Within r2SCAN+U, K2CuCoCl6 (#2) is found to have a 3p-projected electron count per K site in the occupied bands of 6.0, a normalized first moment of the occupied K 3p projected density of states about the VBM of -11.67 eV, a 3d-projected electron count per Cu site in the occupied bands of 9.4, a normalized first moment of the occupied Cu 3d projected density of states about the VBM of -1.84 eV, a 3d-projected electron count per Co site in the occupied bands of 7.2 and a normalized first moment of the occupied Co 3d projected density of states about the VBM of -3.11 eV.
Within r2SCAN+rVV10, RbHg2S2Br (#11) is found to have a 4p-projected electron count per Rb site in the occupied bands of 6.0, a normalized first moment of the occupied Rb 4p projected density of states about the VBM of -9.46 eV, a 5d-projected electron count per Hg site in the occupied bands of 9.9, a normalized first moment of the occupied Hg 5d projected density of states about the VBM of -6.20 eV, a 3p-projected electron count per S site in the occupied bands of 4.9 and a 4p-projected electron count per Br site in the occupied bands of 5.8.
Zr3ZnAl2 (P4/mmm) was studied in DFT (r2SCAN), where its mean interband ε″ (800–2500 nm) equals 30.
Within DFT (r2SCAN), PdGaSb (#131) is found to have a volume-normalized absorption cross section of a small nanosphere in water (400–700 nm) of 17 μm²/μm³ and a volume-normalized absorption cross section of a small nanosphere in water (700–1350 nm) of 4.0 μm²/μm³.
Pd4Au3Zn2 (#12) was studied in DFT (r2SCAN) (remark: metallic, and in good metals electrons carry most of the heat), where its ratio of bulk modulus to shear modulus equals 5.03, its longitudinal wave velocity equals 3.85 km s⁻¹, its transverse sound velocity equals 1.53 km s⁻¹, its Debye sound velocity vD equals 1.73 km s⁻¹, its Debye temperature θD equals 207 K and its theoretical minimum κL equals 0.62 W/m·K.
Rb2UO2S2 (#12) was studied in r2SCAN+rVV10, where its volume equals 24.5 Å³/atom.
Within DFT (r2SCAN), Y2Rh3Ir2B4 (#69) is found to have an optical reflectivity R at 450 nm of 42 %, an optical reflectivity R at 550 nm of 52 %, an optical reflectivity R at 633 nm of 54 % and an optical reflectivity R at 650 nm of 55 %.
Tl3MnPu2Se6 (#12) was studied in r2SCAN+rVV10, where its average Bader volume of Tl equals 30.3 Å³, its average Bader volume of Mn equals 13.1 Å³, its average Bader volume of Pu equals 20.7 Å³ and its average Bader volume of Se equals 31.5 Å³.
Within DFT (r2SCAN), Ca2CuGa2 (#12) is found to have a DOS at EF of 0.49 per eV per atom.
TiPd2Pt9 (#123) was studied in DFT (r2SCAN), where its 3d-projected electron count per Ti site in the occupied bands equals 2.7, its band center ε_3d − EF of occupied Ti states equals -3.17 eV, its 4d-projected electron count per Pd site in the occupied bands equals 9.3, its band center ε_4d − EF of occupied Pd states equals -2.74 eV, its 5d-projected electron count per Pt site in the occupied bands equals 8.9 and its band center ε_5d − EF of occupied Pt states equals -3.50 eV.
Within DFT (r2SCAN), ZrTi4Pd5 (#123) is found to have an average net Bader charge per Zr atom of 1.14 e, an average net Bader charge per Ti atom of 1.29 e and an average net Bader charge per Pd atom of -1.26 e.
Within DFT (r2SCAN), Ce3Pb4Sn3 (#65) is found to have a heat of formation of -0.58 eV/atom.
AuIn2S (#166) was studied in DFT (r2SCAN), where its abs(CQ) for S equals 1.50 MHz and its highest ν_NQR(S) equals 0.752 MHz.
Within r2SCAN+rVV10 shifted to the HSE06 gap, C20H20N10NiO2S4 (P-1) is found to have a refractive index in the long-wavelength limit of 1.93, a clamped-ion dielectric permittivity ε(∞) of 3.74, a n(589 nm) of 2.01, a long-wavelength birefringence of 0.524, a Δn at 589 nm of 0.595 and an Abbe number Vd of 16.
Within r2SCAN shifted to the HSE06 gap, CuAlW2O8 (#13) is found to have a refractive index for 589 nm light polarised parallel to the b-axis of 3.54, a refractive index at 589 nm in a direction 14° from the a axis of 3.88 and a RI at 589 nm (42° from the c axis) of 4.33.
YCu5 (F-43m) was studied in DFT (r2SCAN), where its optical reflectivity R at 450 nm equals 54 %, its optical reflectivity R at 550 nm equals 61 %, its optical reflectivity R at 633 nm equals 58 % and its optical reflectivity R at 650 nm equals 58 %.
TiNiIr2 (#123) was studied in DFT (r2SCAN), where its optical reflectivity R at 450 nm equals 68 %, its optical reflectivity R at 550 nm equals 64 %, its optical reflectivity R at 633 nm equals 61 % and its optical reflectivity R at 650 nm equals 62 %.
Within DFT (r2SCAN), Cu2GaAlS4 (I-4) is found to have a 3d-projected electron count per Cu site in the occupied bands of 9.8, a normalized first moment of the occupied Cu 3d projected density of states about the VBM of -1.67 eV, a 4s-projected electron count per Ga site in the occupied bands of 1.0, a normalized first moment of the occupied Ga 4s projected density of states about the VBM of -8.62 eV, a 4p-projected electron count per Ga site in the occupied bands of 1.7 and a 3p-projected electron count per Al site in the occupied bands of 1.6.
Ni6In2AlSn3 (#25) was studied in DFT (r2SCAN), where its optical reflectivity R at 450 nm equals 38 %, its optical reflectivity R at 550 nm equals 47 %, its optical reflectivity R at 633 nm equals 63 % and its optical reflectivity R at 650 nm equals 64 %.
diplutonium trioxide (#206) was studied in DFT (r2SCAN), where its local magnetic moment on O equals -0.05 Bohr magnetons.
CaLaY2Sb4 (#10) was studied in r2SCAN+rVV10, where its interband imaginary permittivity ε″ at 0.5 eV equals 14, its interband imaginary permittivity ε″ at 0.75 eV equals 20, its interband imaginary permittivity ε″ at 1 eV equals 14, its interband imaginary permittivity ε″ at 1.25 eV equals 12, its interband imaginary permittivity ε″ at 1.5 eV equals 9.1 and its interband imaginary permittivity ε″ at 2 eV equals 7.4.
La3Zn3Si2 (#63) was studied in DFT (r2SCAN), where its 3p-projected electron count per Si site in the occupied bands equals 3.4 and its band center ε_3p − EF of occupied Si states equals -2.20 eV.
BaPb2(CO3)2F2 (#166) was studied in r2SCAN+rVV10, where its barium electric field gradient (Vzz) equals -7.15 ×10²¹ V/m², its Ba-site field-gradient asymmetry parameter equals 0.00, its abs(CQ) for Ba equals 40.8 MHz, its highest ν_NQR(Ba) equals 20.4 MHz, its lead electric field gradient (Vzz) equals -19.3 ×10²¹ V/m² and its Pb-site field-gradient asymmetry parameter equals 0.00.
CeUO4 (#166) was studied in hybrid DFT (HSE06), where its maximum absolute local magnetic moment on Ce (atomic-sphere integration) equals 0.93 Bohr magnetons and its maximum absolute local magnetic moment on U (atomic-sphere integration) equals 0.89 Bohr magnetons.